DFT results

Experiment gives KI (Fm-3m) a longitudinal speed of sound of 2.57 km/s (298 K), a transverse speed of sound of 1.371 km/s (NaCl structure, polycrystal, derived from elastic constants and density, VRH average) and a Debye temperature of 132 K (cubic). We ran SCAN on B1 KI and found that its P-wave velocity is 2.64 km s⁻¹, its vT is 1.47 km s⁻¹ and its T_Debye is 132 K.
In the lab, Al (Fm-3m) shows a longitudinal speed of sound of 6400 m/s (298 K), a transverse speed of sound of 3.08 km/s (293 K, isotropic solid) and a Debye temperature of 428 K (low-temperature value). We ran DFT (r2SCAN) on Al and found that its P-wave velocity is 7.33 km s⁻¹, its vT is 3.93 km s⁻¹ and its T_Debye is 519 K.